Relaxed structures from a DFT study of an O vacancy near the interface of SiO2 on the polar faces of 4H-SiC (model 3)

They can include metastable forms and reference structures, such as a clean host or a free molecule. Learned potentials proposed many of the starting structures, and made any amorphous part.

A periodic cell (C91H8O61Si119), relaxed in r2SCAN:
279
Lattice="11.0972 0 0 -0.4268 11.089 0 -0.2774 0.1456 26.3739" pbc="T T T"
C 4.125 4.505 0.616
C 3.28 7.49 0.582
C 0.045 0.057 0.744
C 8.037 0.795 0.664
C 5.033 1.531 0.698
C 10.135 3.017 0.723
C 7.134 3.77 0.67
C 1.159 5.226 0.743
C 5.513 9.652 0.669
C 1.965 2.188 0.751
C 9.302 5.971 0.784
C 6.318 6.714 0.756
C 0.338 8.177 0.788
C 8.516 8.989 0.817
C 2.421 10.414 0.839
Si 3.721 2.757 1.237
Si 9.778 1.268 1.27
Si 6.742 2.032 1.306
Si 0.731 3.502 1.333
Si 8.852 4.246 1.313
Si 5.854 4.988 1.306
Si 2.869 5.747 1.268
Si 8.035 7.208 1.338
Si 5.018 7.946 1.295
Si 4.194 10.889 1.28
Si -0.1 6.46 1.364
Si 2.035 8.661 1.37
Si 10.236 9.45 1.404
Si 7.179 10.19 1.363
Si 1.631 0.548 1.619
C 9.737 1.278 3.197
C 6.734 2.024 3.196
C 3.729 2.763 3.166
C 0.754 3.5 3.227
C 8.861 4.239 3.21
C 5.866 4.983 3.195
C 2.891 5.734 3.18
C -0.091 6.461 3.249
C 8.024 7.218 3.226
C 5.016 7.943 3.194
C 7.172 10.165 3.236
C 4.176 10.89 3.197
C 2.047 8.667 3.259
C 10.184 9.427 3.282
C 1.621 0.544 3.409
Si 6.309 0.3 3.847
Si 8.447 2.511 3.834
Si 5.445 3.258 3.819
Si 2.466 4.003 3.828
Si 7.584 5.477 3.836
Si 4.591 6.218 3.832
Si 6.731 8.434 3.846
Si 3.352 1.049 3.885
Si 0.319 1.794 3.905
Si 10.572 4.737 3.858
Si 1.617 6.946 3.872
Si 9.733 7.697 3.878
Si 3.75 9.17 3.86
Si 0.775 9.887 3.945
Si 8.887 10.654 3.871
C 6.311 0.294 5.742
C 8.447 2.511 5.735
C 5.453 3.256 5.72
C 2.472 4 5.734
C 7.588 5.475 5.734
C 4.597 6.216 5.731
C 6.731 8.427 5.742
C 3.34 1.044 5.772
C 0.331 1.787 5.786
C 10.582 4.739 5.754
C 1.62 6.95 5.766
C 9.729 7.694 5.771
C 3.75 9.172 5.757
C 0.771 9.899 5.819
C 8.879 10.646 5.765
Si 1.622 0.551 6.407
Si 9.724 1.284 6.386
Si 6.735 2.022 6.353
Si 3.753 2.773 6.372
Si 0.768 3.513 6.388
Si 8.874 4.242 6.36
Si 5.877 4.983 6.353
Si 2.898 5.72 6.379
Si -0.086 6.463 6.393
Si 8.018 7.199 6.372
Si 5.024 7.935 6.375
Si 2.051 8.668 6.415
Si 10.154 9.413 6.416
Si 7.167 10.147 6.373
Si 4.182 10.892 6.386
C 6.734 2.017 8.236
C 8.884 4.245 8.243
C 5.876 4.982 8.241
C 1.618 0.55 8.301
C 9.729 1.277 8.263
C 3.748 2.77 8.254
C 0.774 3.511 8.278
C 2.895 5.722 8.272
C -0.078 6.472 8.286
C 8.026 7.199 8.257
C 5.022 7.93 8.266
C 2.047 8.671 8.306
C 10.158 9.415 8.308
C 7.169 10.137 8.261
C 4.175 10.887 8.269
Si 7.17 3.75 8.845
Si 11.002 0.054 8.936
Si 8.021 0.778 8.867
Si 5.017 1.532 8.877
Si 2.054 2.279 8.922
Si 10.159 3.001 8.882
Si 4.166 4.487 8.894
Si 1.193 5.236 8.921
Si 9.312 5.975 8.89
Si 6.32 6.709 8.877
Si 3.319 7.435 8.933
Si 8.455 8.912 8.927
Si 5.457 9.654 8.892
Si 2.47 10.398 8.925
Si 0.342 8.191 8.956
C 8.015 0.765 10.739
C 7.177 3.752 10.711
C -0.101 0.06 10.847
C 5.01 1.528 10.761
C 2.06 2.284 10.828
C 10.162 2.989 10.762
C 4.16 4.487 10.788
C 1.19 5.238 10.822
C 9.33 5.978 10.777
C 6.329 6.712 10.757
C 3.31 7.43 10.846
C 8.466 8.901 10.841
C 5.455 9.646 10.779
C 2.467 10.4 10.822
C 0.348 8.203 10.881
Si 6.736 2.017 11.292
Si 8.897 4.243 11.33
Si 5.888 4.982 11.319
Si 1.62 0.557 11.445
Si 9.679 1.288 11.431
Si 0.756 3.51 11.419
Si 8.036 7.155 11.447
Si 5.035 7.916 11.407
Si 7.167 10.135 11.396
Si 4.184 10.885 11.403
Si 3.777 2.774 11.469
Si 2.886 5.698 11.489
Si -0.075 6.47 11.482
Si 2.061 8.693 11.513
Si 10.16 9.433 11.526
C 6.733 1.996 13.103
C 5.873 4.987 13.137
C 8.93 4.253 13.158
C 1.621 0.591 13.326
C 0.734 3.511 13.296
C 5.041 7.883 13.283
C 7.153 10.112 13.272
C 4.203 10.879 13.291
C 9.624 1.296 13.352
C 3.816 2.776 13.438
C -0.052 6.476 13.405
C 8.04 7.109 13.373
C 2.881 5.674 13.454
C 2.09 8.721 13.46
C 10.163 9.458 13.489
Si 6.336 0.334 13.783
Si 0.248 1.793 13.843
Si 3.378 1.026 13.923
Si 8.3 2.651 13.873
Si 5.664 3.298 13.898
Si 10.548 4.739 13.92
Si 7.553 5.264 13.897
Si 4.649 6.139 13.88
Si 6.756 8.354 13.854
Si 2.418 3.899 14.046
Si 9.727 7.678 14.031
Si 3.866 9.161 13.994
Si 8.79 10.663 14.008
Si 1.656 6.988 14.057
Si 0.808 10.003 14.082
C 7.177 3.724 15.124
O 6.45 0.556 15.4
O 0.073 1.867 15.456
O 4.874 5.945 15.493
H 9.708 7.641 15.515
O 6.736 8.266 15.481
O 3.438 0.857 15.553
O 10.319 4.74 15.565
O 4.244 9.134 15.63
O 8.47 10.698 15.646
O 2.119 3.572 15.671
O 1.739 7.169 15.7
O 0.973 10.304 15.722
H 7.183 3.718 16.209
Si 1.157 2.473 16.509
Si 5.583 8.748 16.51
Si 7.119 11.118 16.464
Si 2.257 0.367 16.564
Si 4.743 6.054 17.09
Si 10.642 4.73 17.151
Si 1.866 6.743 17.255
O 6.322 9.96 17.297
O 7.905 1.227 17.472
O 3.214 5.921 17.526
O 5.275 7.529 17.527
O 0.19 3.282 17.558
O 0.67 5.768 17.581
O 5.509 4.844 17.817
O 2.494 10.811 17.879
O 9.408 5.318 18.042
O 1.788 7.882 18.404
Si 7.595 1.674 18.972
O 7.019 3.179 19.058
Si 5.696 4.093 19.234
Si 9.622 6.186 19.425
O 10.483 7.585 19.402
Si 2.487 10.58 19.475
O 4.436 3.154 19.648
O 6.525 0.675 19.685
Si 0.868 8.196 19.717
O 8.992 1.609 19.792
O 8.138 6.602 19.908
O 3.784 9.654 19.853
O 1.098 9.81 19.881
O 2.986 0.952 20.189
O 10.404 5.147 20.406
O 5.927 5.217 20.372
O 5.855 7.877 20.447
Si 6.755 6.56 20.741
Si 3.836 2.187 20.82
Si 4.737 8.938 20.968
O 1.315 7.588 21.164
Si 6.274 0.585 21.296
Si 9.049 1.669 21.401
O 5.043 1.548 21.689
O 5.54 10.143 21.715
O 2.944 3.062 21.83
O 9.389 3.163 21.868
Si 10.336 4.466 21.864
O 10.143 0.651 22
O 7.609 1.181 21.99
O 3.776 8.13 21.975
O 2.77 5.694 22.108
O 7.141 6.453 22.316
Si 2.445 7.272 22.284
O 0.678 4.11 22.477
Si 2.275 4.26 22.669
O 9.629 5.53 22.828
O 8.753 9.64 23.255
Si 8.233 6.023 23.419
Si 9.517 11.057 23.445
O 2.027 7.606 23.852
O -0.11 11.022 24.114
O 2.664 4.219 24.255
O 8.672 7.288 24.304
Si 8.068 8.752 24.423
O 9.044 0.832 24.464
O 7.669 4.97 24.477
O 6.462 8.633 24.52
O 5.236 4.073 24.622
O 7.182 2.452 24.653
O 3.974 9.112 24.671
O 5.965 11.12 24.661
O 4.092 6.403 24.756
Si 3.181 7.733 25.043
Si 3.906 4.824 25.127
Si 7.605 1.004 25.184
Si 6.734 3.88 25.191
Si 5.392 9.687 25.187
Si 0.834 0.394 25.564
O 1.375 1.968 25.703
O 8.555 9.444 25.792
O 1.757 10.549 25.787
H 4.759 1.659 25.972
H 9.893 3.184 25.999
H 0.831 5.365 26.018
H 6.061 6.855 26.035
H 9.061 6.134 26.068
H 0.06 8.334 26.064

A periodic cell (C91H8O61Si119, charge -2), relaxed in r2SCAN:
279
Lattice="11.0972 0 0 -0.4268 11.089 0 -0.2774 0.1456 26.3739" pbc="T T T"
C 4.115 4.5 0.596
C 3.265 7.488 0.574
C 0.03 0.056 0.738
C 8.023 0.792 0.66
C 5.019 1.53 0.69
C 1.952 2.191 0.739
C 10.123 3.016 0.72
C 7.126 3.768 0.669
C 1.148 5.226 0.732
C 5.501 9.645 0.665
C 9.29 5.972 0.783
C 6.305 6.714 0.75
C 0.325 8.178 0.784
C 8.502 8.986 0.818
C 2.41 10.416 0.829
Si 3.706 2.757 1.228
Si 9.764 1.268 1.27
Si 6.729 2.026 1.311
Si 0.721 3.504 1.333
Si 8.844 4.247 1.321
Si 5.841 4.99 1.304
Si 2.86 5.745 1.262
Si 8.021 7.206 1.34
Si 5.003 7.943 1.296
Si 4.185 10.888 1.281
Si -0.109 6.459 1.365
Si 2.026 8.662 1.37
Si 10.223 9.452 1.406
Si 7.164 10.191 1.368
Si 1.619 0.551 1.613
C 9.729 1.282 3.193
C 6.729 2.026 3.193
C 3.724 2.767 3.154
C 0.749 3.504 3.223
C 8.856 4.242 3.209
C 5.859 4.985 3.189
C 2.884 5.737 3.171
C -0.097 6.465 3.244
C 8.017 7.221 3.223
C 5.013 7.947 3.193
C 7.166 10.168 3.236
C 4.169 10.894 3.19
C 2.043 8.671 3.252
C 10.178 9.433 3.277
C 1.615 0.55 3.4
Si 6.301 0.306 3.842
Si 8.442 2.517 3.835
Si 5.442 3.259 3.82
Si 2.464 4.006 3.823
Si 7.579 5.478 3.835
Si 4.588 6.221 3.826
Si 6.728 8.439 3.849
Si 3.352 1.055 3.882
Si 0.314 1.8 3.903
Si 10.568 4.741 3.854
Si 1.613 6.951 3.865
Si 9.73 7.703 3.877
Si 3.748 9.177 3.854
Si 0.774 9.892 3.939
Si 8.881 10.659 3.869
C 6.319 0.305 5.738
C 8.456 2.52 5.734
C 5.461 3.265 5.72
C 2.481 4.008 5.729
C 7.597 5.487 5.731
C 4.606 6.226 5.725
C 6.741 8.439 5.742
C 3.348 1.055 5.766
C 0.339 1.796 5.783
C 10.589 4.748 5.75
C 1.63 6.96 5.758
C 9.737 7.705 5.765
C 3.759 9.183 5.751
C 0.779 9.911 5.81
C 8.887 10.66 5.761
Si 1.631 0.562 6.405
Si 9.731 1.295 6.389
Si 6.742 2.032 6.356
Si 3.76 2.781 6.374
Si 0.775 3.521 6.387
Si 8.879 4.251 6.361
Si 5.885 4.992 6.352
Si 2.906 5.728 6.374
Si -0.079 6.475 6.388
Si 8.025 7.211 6.371
Si 5.033 7.946 6.372
Si 2.059 8.68 6.408
Si 10.16 9.425 6.411
Si 7.174 10.161 6.376
Si 4.189 10.905 6.387
C 6.739 2.026 8.241
C 8.884 4.255 8.242
C 5.877 4.993 8.239
C 1.622 0.561 8.297
C 9.731 1.289 8.266
C 3.75 2.778 8.259
C 0.775 3.521 8.274
C 2.899 5.731 8.265
C -0.077 6.484 8.276
C 8.027 7.212 8.254
C 5.026 7.943 8.261
C 2.053 8.684 8.296
C 10.159 9.431 8.298
C 7.171 10.155 8.264
C 4.177 10.902 8.27
Si 7.168 3.76 8.848
Si -0.09 0.068 8.94
Si 8.027 0.795 8.889
Si 5.024 1.544 8.89
Si 2.052 2.288 8.926
Si 10.159 3.011 8.889
Si 4.168 4.496 8.899
Si 1.196 5.247 8.913
Si 9.312 5.986 8.885
Si 6.32 6.719 8.877
Si 3.322 7.446 8.925
Si 0.345 8.208 8.94
Si 8.457 8.928 8.922
Si 5.46 9.668 8.895
Si 2.473 10.411 8.926
C 7.168 3.762 10.709
C -0.096 0.076 10.843
C 8.025 0.788 10.768
C 5.015 1.543 10.777
C 2.051 2.294 10.827
C 10.155 3.002 10.769
C 4.159 4.495 10.793
C 1.189 5.251 10.805
C 9.326 5.991 10.766
C 6.325 6.721 10.754
C 3.313 7.44 10.832
C 8.465 8.918 10.826
C 5.458 9.66 10.779
C 2.469 10.415 10.824
C 0.349 8.225 10.853
Si 6.742 2.038 11.334
Si 8.882 4.255 11.333
Si 5.888 4.991 11.335
Si 0.745 3.524 11.417
Si -0.076 6.493 11.445
Si 8.034 7.174 11.438
Si 5.038 7.928 11.4
Si 7.174 10.155 11.403
Si 4.187 10.902 11.409
Si 1.614 0.573 11.457
Si 9.701 1.302 11.479
Si 3.768 2.783 11.485
Si 2.885 5.709 11.477
Si 2.065 8.699 11.493
Si 10.157 9.453 11.508
C 6.746 2.024 13.143
C 8.904 4.275 13.146
C 5.873 5.001 13.146
C 1.626 0.593 13.345
C 0.72 3.552 13.284
C -0.051 6.522 13.341
C 5.046 7.902 13.274
C 7.162 10.13 13.277
C 4.208 10.893 13.296
C 9.663 1.32 13.427
C 3.795 2.787 13.444
C 2.878 5.692 13.438
C 8.042 7.138 13.351
C 2.1 8.713 13.438
C 10.166 9.471 13.46
Si 6.343 0.353 13.784
Si 10.52 4.804 13.84
Si 6.763 8.372 13.841
Si 3.374 1.033 13.928
Si 7.55 5.289 13.938
Si 4.648 6.155 13.861
Si 0.292 1.843 13.971
Si 8.316 2.687 13.965
Si 5.663 3.323 13.964
Si 2.4 3.928 14.026
Si 1.643 6.986 14.033
Si 9.728 7.701 13.995
Si 3.871 9.172 13.975
Si 0.812 9.978 14.03
Si 8.804 10.678 14.003
C 7.175 3.785 15.161
O 6.448 0.528 15.412
O 10.249 5.025 15.461
O 4.835 5.99 15.485
H 9.724 7.684 15.479
O 6.724 8.273 15.473
O 3.405 0.82 15.559
O 4.229 9.135 15.622
O 2.018 3.625 15.652
O 1.675 7.083 15.697
O 0.994 10.153 15.684
O 8.49 10.679 15.656
Si 0.834 2.53 16.157
H 7.184 3.774 16.244
Si 2.32 0.132 16.537
Si 5.57 8.75 16.498
Si 7.13 11.097 16.456
Si 10.495 4.809 17.028
O 1.407 1.343 17.114
Si 4.729 6.064 17.076
O -0.262 3.234 17.166
Si 1.823 6.628 17.24
O 6.325 9.947 17.303
O 7.919 1.198 17.478
O 3.209 5.882 17.532
O 5.249 7.539 17.529
O 0.679 5.584 17.605
O 5.523 4.868 17.808
O 2.626 10.577 17.815
O 9.335 5.45 17.978
O 1.729 7.78 18.385
Si 7.596 1.664 18.961
O 7.018 3.171 19.037
Si 5.694 4.085 19.203
Si 9.593 6.194 19.413
O 10.459 7.584 19.437
Si 2.526 10.511 19.418
O 4.437 3.138 19.605
O 6.524 0.668 19.682
Si 0.865 8.159 19.706
O 8.982 1.617 19.803
O 1.122 9.771 19.836
O 3.8 9.602 19.882
O 8.127 6.59 19.959
O 3.009 0.912 20.078
O 10.368 5.095 20.34
O 5.916 5.185 20.371
O 5.859 7.848 20.487
Si 3.816 2.157 20.749
Si 6.738 6.519 20.771
Si 4.749 8.914 21.003
O 1.325 7.573 21.16
Si 6.258 0.58 21.288
Si 9.027 1.673 21.41
O 5 1.52 21.655
O 2.903 3.034 21.747
O 5.552 10.136 21.723
Si 10.331 4.467 21.827
O 9.387 3.161 21.887
O 10.108 0.636 22.001
O 7.576 1.206 21.989
O 3.784 8.113 22.009
O 2.783 5.679 22.085
O 7.101 6.387 22.348
Si 2.446 7.254 22.29
O 0.679 4.128 22.439
Si 2.283 4.238 22.626
O 9.632 5.566 22.761
O 8.732 9.624 23.253
Si 8.24 5.994 23.419
Si 9.49 11.045 23.451
O 2.005 7.592 23.846
O -0.137 11.017 24.111
O 2.699 4.176 24.202
O 8.651 7.273 24.294
O 9.01 0.828 24.45
Si 8.044 8.736 24.424
O 7.752 4.901 24.471
O 6.438 8.615 24.509
O 5.268 4.129 24.595
O 7.13 2.428 24.652
O 4.061 6.399 24.733
O 3.953 9.106 24.661
O 5.949 11.099 24.651
Si 3.16 7.729 25.048
Si 3.908 4.819 25.111
Si 7.577 0.99 25.192
Si 6.745 3.874 25.197
Si 5.373 9.671 25.192
Si 0.814 0.394 25.565
O 1.347 1.97 25.687
O 8.53 9.435 25.784
O 1.74 10.552 25.773
H 4.749 1.658 25.965
H 9.88 3.186 25.996
H 0.813 5.366 26.008
H 6.049 6.857 26.029
H 9.05 6.131 26.068
H 0.046 8.338 26.061

A periodic cell (C91H8O61Si119), relaxed in r2SCAN:
279
Lattice="11.0972 0 0 -0.4268 11.089 0 -0.2774 0.1456 26.3739" pbc="T T T"
C 4.124 4.503 0.599
C 3.274 7.492 0.581
C 0.04 0.061 0.743
C 8.033 0.795 0.665
C 5.031 1.534 0.694
C 1.961 2.192 0.747
C 10.131 3.02 0.723
C 7.138 3.773 0.668
C 1.156 5.229 0.739
C 5.508 9.652 0.669
C 9.299 5.976 0.786
C 6.314 6.717 0.753
C 0.335 8.182 0.786
C 8.511 8.989 0.816
C 2.417 10.418 0.836
Si 3.718 2.76 1.231
Si 9.773 1.271 1.269
Si 6.74 2.036 1.303
Si 0.728 3.506 1.331
Si 8.851 4.251 1.315
Si 5.852 4.989 1.297
Si 2.867 5.747 1.26
Si 8.031 7.212 1.339
Si 5.013 7.949 1.294
Si 4.191 10.893 1.277
Si -0.103 6.465 1.362
Si 2.031 8.666 1.369
Si 10.231 9.454 1.402
Si 7.175 10.191 1.363
Si 1.627 0.552 1.616
C 9.734 1.285 3.196
C 6.732 2.031 3.194
C 3.727 2.769 3.162
C 0.751 3.507 3.225
C 8.859 4.245 3.21
C 5.863 4.989 3.189
C 2.889 5.739 3.173
C -0.093 6.469 3.247
C 8.02 7.225 3.226
C 5.013 7.95 3.192
C 7.169 10.172 3.236
C 4.173 10.897 3.195
C 2.044 8.675 3.257
C 10.181 9.435 3.28
C 1.619 0.552 3.406
Si 6.306 0.308 3.846
Si 8.444 2.518 3.834
Si 5.442 3.264 3.817
Si 2.463 4.01 3.825
Si 7.581 5.484 3.833
Si 4.589 6.224 3.827
Si 6.728 8.442 3.845
Si 3.349 1.057 3.883
Si 0.316 1.802 3.904
Si 10.57 4.745 3.857
Si 1.616 6.953 3.867
Si 9.731 7.706 3.876
Si 3.748 9.178 3.857
Si 0.772 9.895 3.943
Si 8.883 10.662 3.87
C 6.308 0.305 5.741
C 8.444 2.522 5.735
C 5.451 3.265 5.72
C 2.47 4.01 5.731
C 7.586 5.486 5.731
C 4.595 6.227 5.726
C 6.729 8.44 5.741
C 3.336 1.055 5.772
C 0.328 1.797 5.786
C 10.58 4.749 5.752
C 1.62 6.961 5.761
C 9.727 7.707 5.768
C 3.748 9.184 5.754
C 0.768 9.912 5.817
C 8.876 10.659 5.764
Si 5.874 4.994 6.349
Si 1.618 0.563 6.409
Si 9.721 1.295 6.387
Si 6.733 2.031 6.354
Si 3.75 2.783 6.372
Si 0.766 3.524 6.387
Si 8.872 4.253 6.358
Si 2.897 5.731 6.374
Si -0.087 6.476 6.387
Si 8.015 7.211 6.367
Si 5.023 7.947 6.371
Si 2.05 8.681 6.41
Si 10.151 9.428 6.413
Si 7.164 10.162 6.375
Si 4.179 10.904 6.387
C 6.733 2.028 8.241
C 8.881 4.258 8.24
C 5.873 4.997 8.236
C 1.615 0.566 8.306
C 9.727 1.293 8.265
C 3.745 2.782 8.256
C 0.771 3.524 8.277
C 2.895 5.736 8.265
C -0.08 6.488 8.277
C 8.023 7.216 8.25
C 5.021 7.947 8.261
C 2.048 8.688 8.299
C 10.154 9.436 8.306
C 7.168 10.156 8.266
C 4.173 10.903 8.271
Si 7.165 3.764 8.84
Si 10.998 0.074 8.943
Si 8.025 0.797 8.882
Si 5.016 1.547 8.882
Si 2.051 2.294 8.928
Si 10.156 3.014 8.884
Si 4.163 4.5 8.892
Si 1.192 5.252 8.912
Si 9.308 5.992 8.879
Si 6.318 6.724 8.871
Si 3.318 7.45 8.923
Si 0.341 8.212 8.942
Si 8.452 8.928 8.923
Si 5.456 9.671 8.893
Si 2.468 10.415 8.929
C 7.169 3.767 10.703
C 6.327 6.728 10.75
C 8.028 0.79 10.765
C 5.009 1.546 10.768
C 2.055 2.303 10.839
C 10.158 3.008 10.766
C 4.156 4.501 10.787
C 1.188 5.258 10.809
C 9.325 5.998 10.762
C 3.313 7.446 10.833
C 8.464 8.92 10.836
C 5.457 9.666 10.78
C 2.465 10.421 10.828
C -0.104 0.086 10.862
C 0.348 8.232 10.857
Si 6.736 2.037 11.301
Si 8.885 4.262 11.311
Si 5.883 4.999 11.313
Si 0.747 3.533 11.419
Si -0.076 6.502 11.444
Si 8.033 7.173 11.438
Si 5.036 7.934 11.398
Si 7.17 10.155 11.402
Si 4.183 10.904 11.407
Si 1.615 0.58 11.466
Si 9.696 1.32 11.479
Si 3.773 2.79 11.479
Si 2.882 5.717 11.477
Si 2.062 8.704 11.497
Si 10.156 9.454 11.515
C 6.733 2.017 13.114
C 8.908 4.275 13.13
C 5.867 5.005 13.129
C 0.717 3.56 13.289
C -0.055 6.525 13.342
C 5.043 7.901 13.273
C 7.16 10.133 13.279
C 4.207 10.896 13.294
C 1.626 0.601 13.351
C 2.88 5.697 13.439
C 8.037 7.13 13.367
C 2.094 8.719 13.438
C 9.649 1.339 13.46
C 3.805 2.793 13.464
C 10.159 9.48 13.468
Si 6.34 0.351 13.789
Si 10.519 4.813 13.847
Si 3.376 1.032 13.943
Si 8.293 2.686 13.89
Si 5.66 3.323 13.904
Si 7.547 5.29 13.886
Si 4.646 6.159 13.87
Si 6.754 8.373 13.854
Si 0.299 1.849 13.987
Si 2.4 3.941 14.037
Si 1.642 6.993 14.04
Si 9.728 7.706 14.007
Si 3.865 9.172 13.978
Si 0.812 9.985 14.044
Si 8.795 10.678 14.03
C 7.175 3.764 15.124
O 6.464 0.565 15.407
O 10.195 5.008 15.456
O 4.873 5.956 15.482
H 9.728 7.688 15.488
O 6.715 8.272 15.48
O 3.409 0.817 15.567
O 4.225 9.138 15.616
O 2.024 3.623 15.653
O 1.666 7.094 15.694
O 0.995 10.161 15.69
O 8.477 10.679 15.67
Si 0.849 2.528 16.177
H 7.177 3.767 16.21
Si 5.556 8.749 16.508
Si 7.118 11.107 16.476
Si 2.329 0.127 16.558
Si 10.477 4.805 17.029
O 1.421 1.346 17.126
O -0.283 3.225 17.138
Si 4.731 6.05 17.08
Si 1.818 6.623 17.239
O 6.299 9.958 17.299
O 7.919 1.209 17.483
O 3.203 5.864 17.493
O 5.234 7.533 17.523
O 0.678 5.566 17.57
O 5.525 4.859 17.81
O 2.637 10.567 17.823
O 9.328 5.45 17.978
O 1.733 7.761 18.389
Si 7.602 1.671 18.977
O 7.022 3.176 19.038
Si 5.695 4.082 19.216
Si 9.59 6.19 19.422
O 10.463 7.574 19.432
Si 2.533 10.504 19.433
O 4.439 3.132 19.607
O 6.536 0.666 19.688
Si 0.867 8.151 19.712
O 8.992 1.628 19.808
O 1.127 9.762 19.832
O 3.808 9.596 19.889
O 8.126 6.584 19.965
O 3.014 0.908 20.084
O 10.372 5.084 20.333
O 5.912 5.187 20.377
O 5.859 7.846 20.494
Si 3.821 2.153 20.756
Si 6.738 6.518 20.781
Si 4.754 8.913 21.015
O 1.327 7.566 21.164
Si 6.267 0.578 21.296
Si 9.036 1.68 21.417
O 5.009 1.519 21.659
O 5.559 10.134 21.734
O 2.911 3.032 21.755
Si 10.339 4.468 21.827
O 9.388 3.168 21.9
O 10.122 0.646 22.006
O 7.588 1.203 21.996
O 3.784 8.118 22.024
O 2.794 5.679 22.098
Si 2.45 7.253 22.293
O 0.685 4.13 22.444
O 7.104 6.387 22.358
Si 2.289 4.236 22.628
O 9.646 5.581 22.752
O 8.743 9.631 23.258
Si 8.255 5.998 23.416
Si 9.504 11.051 23.449
O 2.008 7.591 23.855
O -0.122 11.02 24.114
O 2.707 4.177 24.21
O 8.66 7.273 24.304
Si 8.057 8.738 24.422
O 9.031 0.83 24.465
O 7.78 4.902 24.477
O 6.45 8.619 24.521
O 5.284 4.14 24.602
O 7.139 2.43 24.659
O 4.072 6.406 24.749
O 3.96 9.112 24.675
O 5.96 11.105 24.659
Si 3.165 7.733 25.043
Si 3.917 4.823 25.104
Si 7.593 0.994 25.186
Si 6.763 3.881 25.188
Si 5.383 9.677 25.187
Si 0.827 0.398 25.562
O 1.366 1.972 25.7
O 8.546 9.435 25.789
O 1.751 10.554 25.785
H 4.76 1.662 25.969
H 9.889 3.19 25.998
H 0.825 5.368 26.014
H 6.056 6.861 26.032
H 9.056 6.137 26.07
H 0.057 8.34 26.062
